compound  system  theory  remark  result
LiF(100)  ligand transfer F* + Ga(NMe2)3 → NMe2* + GaF(NMe2)2, which hands NMe2 to a top Li atom (originally bonded to 5 F), 1.18 nm² surface cell  HSE06-D3(BJ)//r2SCAN+rVV10  r2SCAN+rVV10 missed its lab check on barriers; a higher saddle may lie on the way; a lower path may exist; no saddle was found; the product has a lower form  max_(i<j) (Ej − Ei) along the reaction path, including desorption 4.38 eV
F penetration into Ti(0001)  F coverage 1.9 atoms/nm², from the most stable surface site to the most stable subsurface site up to 2.15 Å deep  r2SCAN+rVV10 on rescaled rev-vdW-DF2 geometries  not checked against measurements; magnetic, but relaxed without spin  overall activation barrier Ea (not ZPE-corrected) 2.79 eV
outdiffusion of fluorine at the ScSi(010) surface with Sc termination  c shortest, b longest, 1.7 F atoms per nm², from the ground-state site at most 2.15 Å deep up to the ground-state surface site  BEEF-vdW on rescaled rev-vdW-DF2 geometries  not checked against measurements; run without spin, though it may be magnetic; metastable, as a structure with a displaced host atom lies lower; a lower minimum on the inner side makes the barrier from there higher; the saddle leads to a state with a displaced host atom  overall activation barrier Ea (not ZPE-corrected) 0.16 eV
InF3(01-12)  ligand transfer F* + GeCl4 → Cl* + GeFCl3, which hands Cl to a top In atom (originally bonded to 6 F), 1.17 nm² cell  r2SCAN+rVV10  this method missed its lab check on barriers; a more strongly bound state lies off this path  max_(i<j) (Ej − Ei) along the reaction path, including desorption 0.36 eV
bare wurtzite ZnO(10-10)  etch step *OH + *OH → *O + H2O(g) (H2O forming from OH and a neighbouring OH; once the site has reacted with 2 HF), 1.34 nm² cell  rev-vdW-DF2//r2SCAN+rVV10  not checked against measurements; a better way to the gas may need less; a higher saddle may lie on the way; includes a rearrangement after desorption; the initial surface may have a lower form  ΔE_overall (maximum of later-state minus earlier-state energy, incl. desorption) 2.09 eV
hydroxylated rutile SnO2(110) with 4.7 terminal OH and 4.7 μ-OH per nm²  reaction O-H* + Ti(NMe2)4 → O-Ti(NMe2)3* + HNMe2 (first ligand exchange), 1.29 nm² surface cell  HSE06-D3(BJ)//r2SCAN+rVV10  r2SCAN+rVV10 missed its lab check on barriers; no saddle was found; sensitive to the slab's thickness; the barrier from the intact adsorbed state is unknown; the path ends above the lowest product, and the step's own rise may be far lower  ΔE‡_overall, largest rise from any state to a subsequent one, desorption step included 0.64 eV
out-diffusion of sulfur at the (110) face of niobium  1.6 S nm⁻², initial state: lowest-energy site 2.15–4.3 Å deep, final state: lowest-energy site ≤ 2.15 Å deep  rev-vdW-DF2  not checked against measurements  overall activation barrier Ea (not ZPE-corrected) 1.66 eV; ZPE correction to Ea -0.02 eV; rate prefactor ν at 300 °C 7.3e+12 s⁻¹
α-cristobalite SiO2(101) surface with a coverage of 4.9 Cl/nm²  etch step (*O)3SiCl + HF(g) + H2O(g) → (*O)2SiClF + *OH + H2O(g) (HF breaking the Si-O back bond, with H2O as the proton's relay), 1.63 nm² surface cell  HSE06-D3(BJ)//r2SCAN+rVV10 with a CCSD(T) cluster correction  r2SCAN+rVV10 missed its lab check on barriers; a better way to the gas may need less  ΔE_overall (maximum of later-state minus earlier-state energy, incl. desorption) 1.31 eV
F out-diffusion at the Ni/Si-terminated NiSi(111) surface  cell axes ordered b < a < c, 5.2 atoms/nm² of F (4 per cell), weakest-bound adatom, from the most stable site no deeper than 2.15 Å out to the most stable surface site, remaining adatoms on the surface  RPBE on rescaled rev-vdW-DF2 geometries  not checked against measurements; metastable, as a structure with another adatom moved lies lower; a whole plane shifted sideways, so it may depend on the slab's size; the saddle leads to a state with another adatom moved  overall activation barrier Ea (not ZPE-corrected) 0.20 eV
inward migration of nitrogen at the stepped (211) surface of iridium  most weakly bound N adatom at a coverage of 9.6 atoms/nm² (7 per cell), the rest remaining adsorbed, from its most stable surface site to its most stable subsurface site within 2.15 Å of the surface  RPBE on rescaled rev-vdW-DF2 geometries  not checked against measurements; metastable, as a structure with two adatoms bonded lies lower  overall activation barrier Ea (not ZPE-corrected) 1.60 eV
N penetration into Pt(111)  weakest-bound N_ads of 5 per cell (10.6 atoms nm⁻²), starting in the first 2.15 Å below the surface and ending 2.15–4.3 Å below it, both at minimum-energy sites, coadsorbates staying on the surface  r2SCAN+rVV10 on rescaled rev-vdW-DF2 geometries  not checked against measurements  overall activation barrier Ea (not ZPE-corrected) 1.23 eV
inward carbon diffusion at ZrSi2(021) (Si-terminated)  axes c < a < b, 1.6 C atoms/nm², from its most stable site up to 2.58 Å deep to that 2.58 to 5.16 Å deep  BEEF-vdW on rescaled rev-vdW-DF2 geometries  not checked against measurements; a host atom moved far off its site  overall activation barrier Ea (not ZPE-corrected) 2.30 eV
(110) surface of RuAl with 1.0 terrace F per nm²  etch step *Ru + *F → RuF(g) (the Ru is an adatom, and takes F from the terrace), 1.00 nm² surface cell  r2SCAN+rVV10  not checked against measurements; its electronic state is in doubt; r2SCAN+rVV10's magnetism here may be an artefact; the open-shell product is less sure  max_(i<j) (Ej − Ei) along the reaction path, including desorption 5.61 eV
fluorinated α-Al2O3(0001), with 15.3 F per nm²  ligand transfer F* + TiCl4 → Cl* + TiFCl3, which hands Cl to a top Al atom (originally bonded to 3 O and 3 F; already with 2 Cl in place of as many F), 1.37 nm² cell  rev-vdW-DF2//r2SCAN+rVV10  r2SCAN+rVV10 missed its lab check on barriers; a higher saddle may lie on the way; a lower path may exist; a surface atom is also pulled from its site; the product has a lower form; the saddle may be that of another motion  max_(i<j) (Ej − Ei) along the reaction path, including desorption 2.04 eV
inward C diffusion at the FM Co(0001) surface  C coverage 2.1 atoms/nm², from the most stable surface site to the most stable subsurface site up to 2.15 Å deep  RPBE on rescaled rev-vdW-DF2 geometries  the same calculation in rev-vdW-DF2 missed its lab check  overall activation barrier Ea (not ZPE-corrected) 1.06 eV
inward migration of fluorine at the stepped (321) surface of molybdenum  most weakly bound F adatom at a coverage of 10.8 atoms/nm² (6 per cell), the rest remaining adsorbed, from its most stable surface site to its most stable subsurface site within 2.15 Å of the surface  rev-vdW-DF2  not checked against measurements; a lower route may have been missed  overall activation barrier Ea (not ZPE-corrected) 5.00 eV; ZPE correction to Ea 0.01 eV; rate prefactor ν at 300 °C 2.4e+12 s⁻¹
W(110) with 3.5 Br/nm² on the terrace  etch step *WBr4 + *Br → WBr5(g) (the W is an adatom, and takes Br from the terrace), 1.13 nm² surface cell  r2SCAN+rVV10  not checked against measurements; a higher saddle may lie on the way; other bonds change too; the open-shell product is less sure; the saddle may be that of another motion  max_(i<j) (Ej − Ei) along the reaction path, including desorption 7.24 eV
hydroxylated HfO2 (monoclinic) (-111), 2.3 terminal + 2.3 bridging OH/nm^2  reaction O-H* + V(NMe2)4 → O-V(NMe2)3* + HNMe2 (first ligand exchange), 1.31 nm² surface cell  r2SCAN+rVV10  this method missed its lab check on barriers; a lower path may exist; the path ends above the lowest product, and the step's own rise may be far lower  ΔE‡_overall, largest rise from any state to a subsequent one, desorption step included 0.65 eV
near-surface diffusion of F deeper into Si/Ti-terminated TiSi(210)  axes b < c < a, the most weakly bound atom of an adsorbed layer of 10.3 F atoms/nm² (10 per cell), with the others left on the surface, from its most stable site on the surface to that up to 2.15 Å deep  BEEF-vdW on rescaled rev-vdW-DF2 geometries  not checked against measurements; metastable, as a structure with a displaced host atom lies lower  overall activation barrier Ea (not ZPE-corrected) 2.46 eV
near-surface diffusion of F deeper into Al/Co-terminated CoAl(110)  most weakly bound F adatom at a coverage of 4.4 atoms/nm² (3 per cell), the rest remaining adsorbed, from its most stable surface site to its most stable subsurface site within 2.15 Å of the surface  BEEF-vdW on rescaled rev-vdW-DF2 geometries  not checked against measurements  overall activation barrier Ea (not ZPE-corrected) 4.52 eV
H/Ge(110)  reaction Cl(g) + H* → HCl(g) (abstraction by a radical) at a surface Ge atom, 1.36 nm² surface cell  HSE06-D3(BJ)//r2SCAN+rVV10 with a ωB97M-V cluster correction  r2SCAN+rVV10 missed its lab check on barriers; no saddle was found  ΔE‡_overall, largest rise from any state to a subsequent one, desorption step included 0.17 eV
outward diffusion of F at the Si-terminated NiSi2(111) surface  the most weakly bound atom of an adsorbed layer of 5.9 F atoms/nm² (3 per cell), with the others left on the surface, from its most stable site 2.58 to 5.16 Å deep to that up to 2.58 Å deep  BEEF-vdW on rescaled rev-vdW-DF2 geometries  not checked against measurements; a whole plane shifted sideways, so it may depend on the slab's size  overall activation barrier Ea (not ZPE-corrected) 0.71 eV
hydroxylated hexagonal La2O3(0001) at a coverage of 10.0 OH per nm²  reaction O-H* + O-AlCl2* → (O)2AlCl* + HCl (later ligand exchange; following O-H* + AlCl3 → O-AlCl2* + HCl; the grafted Al is bonded to one O and one OH of the surface), 1.20 nm² surface cell  RPBE//r2SCAN+rVV10  r2SCAN+rVV10 missed its lab check on barriers; the products lie above the transition state; the saddle covers only part of the step  ΔE‡_overall, largest rise from any state to a subsequent one, desorption step included 1.52 eV
β-Si3N4(0001) terminated with 6.0 NH2 and 6.0 NH groups per nm²  reaction N-Si(NCO)3* + NH3 → N-Si(NCO)2(NH2)* + HNCO (co-reactant's ligand exchange; following N-H* + Si(NCO)4 → N-Si(NCO)3* + HNCO; the grafted Si is bonded to one NH of the surface), 1.50 nm² supercell  r2SCAN+rVV10  this method missed its lab check on barriers; a higher saddle may lie on the way; other bonds change too  effective activation barrier E_eff (maximum height of any state above any preceding state, desorption included) 0.82 eV